formula, space group, system, theory, remark, result
first-order saddle point on the gas-phase ligand-exchange pathway from WF₆ + BCl₃ to WClF₅ + BCl₂F, -, "singlet pathway, elementary step 2 of 2", ωB97X-D3(BJ), -, r_B–F (bond formed during the reaction) 1.41 Å; Mayer bond order of the new B–F bond made by the reaction 0.88
Nb₃Be₂, "P4/mbm, #127", -, r²SCAN with spin–orbit coupling, not checked against measurements, "combined area of the spin-up and spin-down Fermi surfaces 32.2 Å⁻²; mean Fermi velocity v_F 3.80 ×10⁵ m/s; electronic density of states at the Fermi energy, N(E_F) 0.828 states/(eV atom)"
zirconium boride, "P6/mmm, #191", "W diffusing by the vacancy mechanism, Zr-site substitutional–vacancy pair, vacancy also on the Zr site", PBEsol on r²SCAN geometries, not checked against measurements; may not be converged with the cell's size, solute–vacancy binding energy (positive = attractive) 0.68 eV
Si at the (101̄3)[12̄10] symmetric tilt grain boundary of hcp Ru, -, 1 solute atom per 0.67 nm², r²SCAN, only its sign was checked against measurements; the host has moments that may be an artifact, "free-surface minus interface segregation energy per solute atom (Rice-Wang, negative = embrittling), with the most stable site on either fracture surface -0.89 eV; W_sep(segregated) − W_sep(clean), solute at the lowest-energy site on either fracture surface -0.21 J/m^2"